First-principles data

Crystal  Space group  Case  Functional  Remark  Result  measured
Ga$_5$P$_2$As$_2$Sb  Imm2  (100) facet, t$_{film}$ = 8.0 Å  DFT-PBEsol  -  mean distance to the closest neighbouring atom 2.407 Å; film thickness (nucleus to nucleus) 7.190 Å; shortest interatomic distance d$_{min}$ 2.326 Å  -
MnFeSSe  Pmm2  -  HSEsol  -  computed E$_{gap}$ 0.00 eV  -
rock-salt TiN  Fm-3m  (001) surface, 6.3 Å film  rev-vdW-DF2  -  vacuum work function 3.08 eV  TiN (Fm-3m): work function = 3.9 eV (device electrode)
NbMnP  Pnma  (010) facet, t$_{film}$ = 3.6 Å  DFT-r2SCAN  -  net magnetization 0.66 Bohr magnetons per atom  -
In$_2$GaP$_3$  Imm2  (100) facet, t$_{film}$ = 4.0 Å  PET-OMat-S (machine-learned potential)  -  surface energy per unit area 0.49 J m⁻²  -
WMoGeSi3  Amm2  (010) surface, 4.6 Å film  DFT-PBEsol  -  mean distance to the closest neighbouring atom 2.531 Å; film thickness (nucleus to nucleus) 2.932 Å; shortest interatomic distance d$_{min}$ 2.497 Å  -
YInAl2O6  R3  -  GW (G0W0 from PBE)  -  computed E$_{gap}$ 4.99 eV  -
PbSiC$_2$  P3m1  aluminum-for-silicon substitution (Al$_{\mathrm{Si}}$) (site 2 of 3), 1/9 substitution  DFT-PBEsol  doubtful  M$_{tot}$ per cell 0.250 μB; maximum local spin moment 0.029 μB  -
TaWGeSi3  Amm2  (010) surface, 6.9 Å film  DFT-PBEsol  -  electronic density of states near the Fermi level (within about 0.2 eV) 0.681 states/eV per atom  -
Na2S3  Cmc21  -  DFT-r2SCAN  doubtful  harmonic mean of the directional hole effective masses 1.588 m₀  -
Lu$_3$ScGa$_2$Al$_2$O$_{12}$  R3  -  DFT-PBE  -  VRH shear modulus G 77.03 GPa; VRH Young's modulus 197.4 GPa; c$_{11}$ 315.0 GPa; c$_{12}$ 151.5 GPa; c$_{13}$ 76.95 GPa; c$_{33}$ 188.4 GPa  -
BiSbS$_3$  -  neutral vacant antimony site (Va$_{\mathrm{Sb}}$) in a sheet, 20-atom host supercell, chemical potentials taken from the elemental phases  PET-OMat-S (machine-learned potential)  -  energy of formation 2.94 eV  -
MgTa2O6  P42/mnm  (001) surface, 4.6 Å film  PET-MAD-S 1.6 (machine-learned potential)  -  surface energy per unit area 2.87 J m⁻²  -
BaSrHf2O6  I-42m  -  DFT-PBE  -  orientationally averaged electronic relative permittivity ε$_r$,∞ 4.510; static refractive index n(0) averaged over directions 2.124; optical anisotropy Δn (n$_e$ − n$_o$) 0.019  -
ordered Ge$_{0.875}$Sn$_{0.125}$  P3m1  arsenic-for-germanium substitution (As$_{\mathrm{Ge}}$) (site 6 of 7), 1/28 substitution  DFT-r2SCAN  doubtful: it includes the strain energy of another functional's geometry  substitution energy 0.39 eV  -
ordered RuGe$_{0.25}$Si$_{0.75}$  R3  neutral vacant ruthenium site (Va$_{\mathrm{Ru}}$) (next to 1 Ge, 6 Ru and 6 Si), 32-atom host supercell, chemical potentials taken from the elemental phases  DFT-PBE  doubtful: it includes the strain energy of another functional's geometry  energy of formation 1.29 eV  -
InBAsP  I2$_1$2$_1$2$_1$  -  LAK  doubtful: it includes the strain energy of another functional's geometry  energy relative to the composition-weighted average of InBAs$_2$ and InBP$_2$ in their P$\bar{4}$m2 forms 1.501 meV/atom  -
WRuN  P4/nmm  neutral W vacancy, 24-atom cell  DFT-r2SCAN  -  average outward displacement of the defect's nearest neighbors -0.034 Å; maximum atomic displacement in the host lattice 0.817 Å  -
monoclinic nickel diphosphide  -  (001) facet, t$_{film}$ = 14.5 Å  DFT-PBEsol  -  computed E$_{gap}$ 0.00 eV  bulk NiP2 (monoclinic, C2/c): band gap = 0.5 eV (polycrystal, thermal gap, extrapolated to 0 K, resistivity versus temperature)
wurtzite zinc telluride  -  (11$\bar{2}$0) facet, t$_{film}$ = 6.4 Å  DFT-PBEsol  -  IP 5.47 eV  ZnTe (F-43m): ionisation energy = 5.79 eV
Ni$_3$Al$_4$  C2/m  (001) facet, t$_{film}$ = 18.6 Å  RPBE  doubtful: it includes the strain energy of another functional's geometry  surface energy per unit area 2.02 J m⁻²  -
chalcopyrite silver aluminum selenide  -  (110) facet, t$_{film}$ = 8.4 Å  DFT (LDA)  -  surface energy per unit area 0.49 J m⁻²  -
NbN  -  (10-10) film, about 10 Å thick, with Mo for the outermost Nb  DFT-PBEsol  -  net magnetization 0.17 Bohr magnetons per atom  -
Mg$_3$SSe$_2$  P3m1  (11$\bar{2}$0) facet, t$_{film}$ = 4.2 Å  DFT (LDA)  -  IP 6.59 eV  -
β-tungsten diphosphide  -  (010) facet, t$_{film}$ = 11.1 Å  DFT-PBE  doubtful: it includes the strain energy of another functional's geometry  surface energy per unit area 1.40 J m⁻²  -
HfZrCN  R3m  tungsten-for-zirconium substitution (W$_{\mathrm{Zr}}$), 1/7 substitution  vdW-DF-cx  doubtful: it includes the strain energy of another functional's geometry  substitution energy 2.88 eV  -
ordered Sr0.5Ca0.5CAs2  Pmmm  Sr-site La, 1 out of 4  DFT (LDA)  -  substitution energy -0.32 eV  -
ZrCo6Si5Ge  P6mm  -  r2SCAN+rVV10  doubtful: the average over energy may be far from the value at the Fermi level itself, and can even change the other way  electronic density of states near the Fermi level (within about 0.4 eV) 0.514 states/eV per atom  -
TaNbAsP  Pc  (010) facet, t$_{film}$ = 4.8 Å  DFT-PBE  -  mean distance to the closest neighbouring atom 2.530 Å; film thickness (nucleus to nucleus) 4.112 Å; shortest interatomic distance d$_{min}$ 2.442 Å  -
ScGa4Al3N8  Pm  neutral Al vacancy (site 3 of 3), 32-atom cell  DFT (LDA)  -  M$_{tot}$ per cell 3 μB; maximum local spin moment 0.763 μB  -
Pd6Si2Ge  P3  neutral Si vacancy (site 1 of 2), 27-atom cell, from the pure elements  PET-OMAD-S (machine-learned potential)  -  energy of formation 2.67 eV  -
aluminum chloride  C2/m  2D form, 1L  DFT (LDA)  -  computed lowest direct bandgap 5.312 eV  -